chlorine-passivated Si(100)-2×1 surface with one chlorine atom on each dimer atom, etch step (*Si)2(*SiCl)SnCl + HCl(g) → (*Si)2SnCl2 + *SiHCl (HCl breaking the Sn-Si dimer bond; Sn in place of the reacting Si atom), computational cell spanning 1.18 nm² in the surface plane by transition-state theory on r²SCAN+rVV10 (remark: this method missed its lab check on barriers) => log10 of the reaction rate per free site in s⁻¹ from the gas phase at 1 Torr and 25 °C -20.2, log10 of the reaction rate per free site in s⁻¹ from the gas phase at 1 Torr and 250 °C -10.4, log10 of the reaction rate per free site in s⁻¹ from the gas phase at 1 Torr and 600 °C -5.0, log10 of the elementary-step rate constant in s⁻¹ from the adsorbed state at T = 25 °C -13.9, log10 of the elementary-step rate constant in s⁻¹ from the adsorbed state at T = 250 °C -3.0
low-cristobalite SiO₂(101) with 4.9 single silanol groups per square nanometre, reaction O-SiMe2(NMe2)* + H2O2 → O-SiMe(NMe2)(OMe)* + H2O (oxidant's insertion; following O-H* + SiMe2(NMe2)2 → O-SiMe2(NMe2)* + HNMe2; the grafted Si is bonded to one O of the surface), cell cross-section 1.63 nm² parallel to the surface by transition-state theory on r²SCAN+rVV10 (remark: not checked against measurements; a structure isn't fully relaxed) => log10 of the reaction rate per free site in s⁻¹ from the gas at 1 Torr and 100 °C -14.4, log10 of the reaction rate per free site in s⁻¹ from the gas at 1 Torr and 200 °C -11.0, log10 of the reaction rate per free site in s⁻¹ from the gas at 1 Torr and 300 °C -8.8, log10 of the reaction rate per free site in s⁻¹ from the gas at 1 Torr and 400 °C -7.2, log10 k_ads→TS (k in s⁻¹) at 100 °C -11.8, log10 k_ads→TS (k in s⁻¹) at 200 °C -6.6
otherwise hydrogen-covered silicon (110) surface, reaction PH3(g) → PH2* + H* (dissociative adsorption; PH2 goes to the Si atom and H to the Ge atom) at two bonded surface atoms (bare Si and bare Ge), cell cross-section 1.25 nm² parallel to the surface by transition-state theory on r²SCAN+rVV10 (remark: this method missed its lab check on barriers) => log10 of the reaction rate per free site in s⁻¹ from the gas at 1 Torr and 400 °C 4.7, log10 of the reaction rate per free site in s⁻¹ from the gas at 1 Torr and 600 °C 4.2, log10 of the reaction rate per free site in s⁻¹ from the gas at 1 Torr and 800 °C 3.9, log10 of the reaction rate per free site in s⁻¹ from the gas at 1 Torr and 1000 °C 3.7, log10 k_ads→TS (k in s⁻¹) at 400 °C 7.9, log10 k_ads→TS (k in s⁻¹) at 600 °C 9.0